Calculated properties

When the reaction CHO2* + H2O → HCOOH + OH* at a full inhibitor layer of HCOOH (bound by HCOOH → CHO2* + ½ H2; 7.4 per nm²) on W (110), bare (1.48 nm² supercell) is calculated with r2SCAN+rVV10, the Bader charge of the reacting H atom at the transition state is 0.65 e.

We ran r2SCAN+rVV10 on the reaction O-H* + GaCl3 → O-GaCl2* + HCl at a full inhibitor layer of aniline (bound by aniline + OH* → C6H6N* + H2O; 4.2 per nm²), less one molecule per cell, on amorphous HfO2 with 6.7 OH/nm² (1.19 nm² supercell) (remark: one patch of a glass that a learned potential made) and found that its Bader charge of the reacting H atom at the transition state is 0.45 e, its Bader charge of the reacting Ga atom at the transition state is 1.78 e and its Bader charge of the reacting Cl atom at the transition state is -0.51 e.